Computed values

[HSE12s] Ti2ZnAl3 [Cmmm], (100) surface, 7.7 Å film (remark: doubtful: it includes the strain energy of another functional's geometry): surface energy γ = 2.0 J/m^2
[PBEsol] Al8In [I4/mmm, #139], neutral In antisite on the Al site (next to 11 Al and 1 In), 27-atom supercell (remark: doubtful): DOS within ~0.4 eV of EF = 0.438 states/eV per atom